DFT results

Within PBEsol+SOC, the Heusler InNi2U(110) surface (slab thickness = 4.5 Å) is found to have a net magnetic moment μ of 0.46 μB/atom.